LAK on r²SCAN geometries run on amorphous In-Ga-O with In:Ga = 2:1, O atom (bonded to 4 In at 2.13 to 2.28 Å), defect-free, quenched sample 1 (remark: such values missed their lab check; a learned potential made the glass) finished: C_Q (e²qQ/h) of ¹⁷O = -2.65 MHz
LAK on r²SCAN geometries run on amorphous In-Ga-O with In:Ga = 1:1, O atom (bonded to 1 In and 3 Ga; 3.44 Å from the defect) at interstitial H (charge -1; as H on metal; nearest metals In at 1.9 Å, In at 2.0 Å, Ga at 2.6 Å, In at 2.9 Å and Ga at 3.4 Å) (remark: such values missed their lab check; a learned potential made the glass; usually not the lowest form at this charge; includes a lasting rearrangement of the glass) finished: C_Q (e²qQ/h) of ¹⁷O = -2.00 MHz
r2SCAN run on amorphous InGaZnO4 of low density (5.24 g/cm³), O atom (bonded to 1 In, 1 Ga and 1 Zn; 3.79 Å from the defect) at interstitial H (charge -1; as H on metal; nearest metals In at 1.8 Å, In at 2.9 Å, Zn at 3.3 Å, In at 3.4 Å and Zn at 3.5 Å) (remark: such values missed their lab check; a learned potential made the glass; usually not the lowest form at this charge) finished: C_Q (e²qQ/h) of ¹⁷O = 5.91 MHz, quadrupole asymmetry parameter η = 0.07
r²SCAN with semicore states run on a-InGaZnO (In:Ga:Zn = 2:3:1), O atom (bonded to 2 In and 1 Ga at 1.96 to 2.09 Å), defect-free, quenched sample 2 (remark: such values missed their lab check; a learned potential made the glass) finished: C_Q (e²qQ/h) of ¹⁷O = 4.98 MHz
r2SCAN run on a-InGaZnO (In:Ga:Zn = 1:1:2), O atom (bonded to 2 Ga and 1 Zn; 2.65 Å from the defect) at an O vacancy (charge +2; the missing O was bonded to 2 Ga and 1 Zn; nearest metals Zn at 1.9 Å, Ga at 2.2 Å, Zn at 2.5 Å, Zn at 2.6 Å and Ga at 2.9 Å) (remark: such values missed their lab check; a learned potential made the glass; includes a lasting rearrangement of the glass) finished: C_Q (e²qQ/h) of ¹⁷O = 4.64 MHz, quadrupole asymmetry parameter η = 0.63
LAK on r²SCAN geometries run on a-InGaZnO (In:Ga:Zn = 3:2:1), O atom (bonded to 4 In; 2.90 Å from the defect) at an O vacancy holding two H (charge +2; as one H on metal and a hydroxyl; the missing O was bonded to 2 In, 1 Ga and 1 Zn; nearest metals Ga at 1.9 Å, Zn at 2.4 Å, In at 2.7 Å, In at 3.0 Å and In at 3.7 Å) (remark: such values missed their lab check; a learned potential made the glass; the sign means little, as η is near 1) finished: C_Q (e²qQ/h) of ¹⁷O = 2.45 MHz
HSE06 on r²SCAN geometries run on a-InGaZnO (In:Ga:Zn = 5:1:6), O atom (of a hydroxyl; neighbours Zn at 1.98 Å (which has 3 O), In at 2.21 Å (6 O), In at 2.23 Å (6 O); H at 1.015 Å; 1.01 Å from the defect) at an O vacancy holding two H (charge +2; as one H on metal and a hydroxyl; the missing O was bonded to 1 In, 1 Ga and 1 Zn; nearest metals Zn at 1.7 Å, Ga at 2.0 Å, In at 2.8 Å, Zn at 3.3 Å and Zn at 3.3 Å) (remark: such values missed their lab check; a learned potential made the glass) finished: C_Q (e²qQ/h) of ¹⁷O = -3.72 MHz, quadrupole asymmetry parameter η = 0.46
r²SCAN with semicore states run on amorphous In-Ga-Zn oxide (In:Ga:Zn = 4:2:3), O atom (bonded to 2 In and 2 Zn at 1.94 to 2.28 Å), defect-free, quenched sample 1 (remark: such values missed their lab check; a learned potential made the glass) finished: C_Q (e²qQ/h) of ¹⁷O = 1.74 MHz
r²SCAN with semicore states run on amorphous In-Ga-O with In:Ga = 1:2, O atom (bonded to 1 In and 2 Ga at 1.81 to 2.15 Å), defect-free, quenched sample 1 (remark: such values missed their lab check; a learned potential made the glass) finished: C_Q (e²qQ/h) of ¹⁷O = 5.40 MHz
r2SCAN run on a-InGaZnO (In:Ga:Zn = 4:1:1), O atom (bonded to 4 In; 3.91 Å from the defect) at an O vacancy (charge 0; the missing O was bonded to 1 In and 2 Ga; nearest metals Ga at 1.4 Å, In at 1.9 Å, Ga at 2.0 Å, In at 3.5 Å and In at 3.6 Å) (remark: such values missed their lab check; a learned potential made the glass) finished: C_Q (e²qQ/h) of ¹⁷O = -1.75 MHz, quadrupole asymmetry parameter η = 0.53
HSE06 on r²SCAN geometries run on a-InGaZnO (In:Ga:Zn = 2:1:3), O atom (bonded to 2 In, 1 Ga and 1 Zn; 3.67 Å from the defect) at interstitial H (charge -1; as H on metal; nearest metals Ga at 1.7 Å, Zn at 2.0 Å, Zn at 2.4 Å, Zn at 2.8 Å and Zn at 3.2 Å) (remark: such values missed their lab check; a learned potential made the glass; usually not the lowest form at this charge) finished: C_Q (e²qQ/h) of ¹⁷O = 2.68 MHz
r2SCAN run on amorphous Ga2O3, O atom (bonded to 3 Ga at 1.84 to 2.25 Å), defect-free, quenched sample 4 (remark: such values missed their lab check; a learned potential made the glass) finished: C_Q (e²qQ/h) of ¹⁷O = 6.05 MHz, quadrupole asymmetry parameter η = 0.47
LAK on r²SCAN geometries run on amorphous In-Zn-O with In:Zn = 1:3, O atom (bonded to 4 Zn; 3.24 Å from the defect) at an O vacancy holding one H (charge +1; as H on metal; the missing O was bonded to 2 In and 1 Zn; nearest metals Zn at 1.8 Å, In at 2.1 Å, Zn at 2.7 Å, In at 2.7 Å and Zn at 2.9 Å) (remark: such values missed their lab check; a learned potential made the glass; includes a lasting rearrangement of the glass) finished: C_Q (e²qQ/h) of ¹⁷O = -2.49 MHz
r2SCAN run on amorphous Ga-Zn-O with Ga:Zn = 1:1, O atom (bonded to 1 Ga and 3 Zn; 3.92 Å from the defect) at interstitial H (charge -1; as H on metal; nearest metals Zn at 1.6 Å, Ga at 2.6 Å, Zn at 2.6 Å, Zn at 3.0 Å and Ga at 3.1 Å) (remark: such values missed their lab check; a learned potential made the glass; usually not the lowest form at this charge) finished: C_Q (e²qQ/h) of ¹⁷O = 4.01 MHz, quadrupole asymmetry parameter η = 0.80
r2SCAN run on a-InGaZnO (In:Ga:Zn = 1:3:2), O atom (bonded to 2 Ga and 1 Zn at 1.83 to 2.00 Å), defect-free, quenched sample 1 (remark: such values missed their lab check; a learned potential made the glass) finished: C_Q (e²qQ/h) of ¹⁷O = -6.31 MHz, quadrupole asymmetry parameter η = 0.78
r²SCAN with semicore states run on amorphous In-Zn-O with In:Zn = 1:2, O atom (bonded to 1 In and 3 Zn at 1.96 to 2.18 Å), defect-free, quenched sample 1 (remark: such values missed their lab check; a learned potential made the glass) finished: C_Q (e²qQ/h) of ¹⁷O = 1.73 MHz
HSE06 on r²SCAN geometries run on a-InGaZnO (In:Ga:Zn = 1:3:6), O atom (bonded to 1 In and 3 Zn; 2.80 Å from the defect) at interstitial H (charge -1; as a hydroxyl; nearest metals Zn at 2.5 Å, Zn at 2.5 Å, Zn at 2.6 Å, Zn at 2.8 Å and Zn at 3.0 Å) (remark: such values missed their lab check; a learned potential made the glass; it may ionize in a larger cell; metals trap two of the electrons, and in HSE06 such forms are almost never as stable as charge +1; the sign means little, as η is near 1) finished: C_Q (e²qQ/h) of ¹⁷O = -2.09 MHz
LAK on r²SCAN geometries run on amorphous In-Zn oxide (In:Zn = 5:1), O atom (bonded to 4 In; to 3 In without the defect; 2.65 Å from the defect) at interstitial H (charge -1; as H on metal; nearest metals In at 1.8 Å, In at 2.6 Å, In at 2.7 Å, In at 3.0 Å and In at 3.1 Å) (remark: such values missed their lab check; a learned potential made the glass; usually not the lowest form at this charge) finished: C_Q (e²qQ/h) of ¹⁷O = -2.71 MHz
HSE06 on r²SCAN geometries run on a-InGaZnO (In:Ga:Zn = 2:2:1), O atom (bonded to 1 In and 2 Zn at 1.87 to 2.10 Å), defect-free, quenched sample 7 (remark: such values missed their lab check; a learned potential made the glass) finished: C_Q (e²qQ/h) of ¹⁷O = 5.08 MHz
HSE06 on r²SCAN geometries run on a-InGaZnO (In:Ga:Zn = 2:1:1), O atom (bonded to 2 In and 1 Ga; 3.47 Å from the defect) at an O vacancy holding one H (charge -1; as H on metal; the missing O was bonded to 3 In and 1 Zn; nearest metals Zn at 1.9 Å, In at 2.2 Å, In at 2.2 Å, In at 2.8 Å and Zn at 3.5 Å) (remark: such values missed their lab check; a learned potential made the glass; it may ionize in a larger cell; metals trap two of the electrons, and in HSE06 such forms are almost never as stable as charge +1) finished: C_Q (e²qQ/h) of ¹⁷O = 4.30 MHz
r2SCAN run on amorphous In-Ga-Zn oxide (In:Ga:Zn = 3:1:2), O atom (bonded to 1 In, 1 Ga and 1 Zn at 1.87 to 2.13 Å), defect-free, quenched sample 5 (remark: such values missed their lab check; a learned potential made the glass) finished: C_Q (e²qQ/h) of ¹⁷O = 3.49 MHz, quadrupole asymmetry parameter η = 0.81
LAK on r²SCAN geometries run on amorphous In-Ga-O with In:Ga = 3:1, O atom (bonded to 3 In and 1 Ga; 2.71 Å from the defect) at an O vacancy holding two H (charge 0; as two H on metals; the missing O was bonded to 3 In; nearest metals In at 1.9 Å, In at 2.1 Å, In at 2.1 Å, In at 3.7 Å and In at 3.7 Å) (remark: such values missed their lab check; a learned potential made the glass) finished: C_Q (e²qQ/h) of ¹⁷O = 2.48 MHz
LAK on r²SCAN geometries run on amorphous In-Zn-O with In:Zn = 1:5, O atom (bonded to 4 Zn; 3.34 Å from the defect) at interstitial H (charge -1; as H on metal; nearest metals Zn at 1.6 Å, Zn at 1.7 Å, Zn at 2.7 Å, Zn at 2.8 Å and In at 2.8 Å) (remark: such values missed their lab check; a learned potential made the glass; usually not the lowest form at this charge) finished: C_Q (e²qQ/h) of ¹⁷O = 2.94 MHz
r2SCAN run on amorphous Ga-Zn oxide (Ga:Zn = 5:1), O atom (bonded to 2 Ga and 1 Zn; 3.12 Å from the defect) at an O vacancy (charge +2; the missing O was bonded to 3 Ga and 1 Zn; nearest metals Ga at 1.9 Å, Zn at 2.4 Å, Ga at 2.4 Å, Ga at 2.5 Å and Ga at 3.2 Å) (remark: such values missed their lab check; a learned potential made the glass) finished: C_Q (e²qQ/h) of ¹⁷O = 5.41 MHz, quadrupole asymmetry parameter η = 0.55